Simulation summary

crystal & system & functional & remark & stable charge with the Fermi level at the VBM of Si [e] & stable charge with the Fermi level at the CBM of Si [e] \\
\hline
interstitial H near the interfaces of ZrO$_2$ on an interfacial SiO$_2$ layer on Si(001) & a-ZrO$_2$ region, 1.6 Å from interface 3 (second interface of SiO$_2$ with ZrO$_2$), 1×O at q = +1, 2×Zr at q = -1 & TASK & one site in one model; shallow levels aren't counted; its depth differs with its charge & 1 & -1 \\
N-for-Si substitution near the SiO$_2$/Si(001) interface & 8.9 Å into Si from interface 1, 4-fold Si-coordinated site & r2SCAN & one site in one model; shallow levels aren't counted & 1 & -1 \\
interstitial Si near the interface of HfO2/SiO2 on Si(001) & 2.2 Å into the amorphous SiO2 from interface 2, the first interface of SiO2 with HfO2, bonded to 4 O at charge +2, bonded to 2 O at charge 0 & HISS & one site in one model; shallow levels aren't counted; includes a wider rearrangement of the stack; the defect moves or rebonds away from this site; its depth differs with its charge & 2 & 0.00 \\
O vacancy near the interface of Hf$_{0.5}$Zr$_{0.5}$O$_2$/SiO$_2$ on the (001) surface of Si & 0.1 Å into the amorphous Hf0.5Zr0.5O2 from interface 2, the first interface of SiO2 with Hf0.5Zr0.5O2, at a site bonded to 1 Si + 2 Zr & HSE06 & one site in one model; shallow levels aren't counted; the defect moves or rebonds away from this site; includes a wider rearrangement of the stack; a lower state of another sort isn't counted; a lower structure may be missing & 2 & 0.00 \\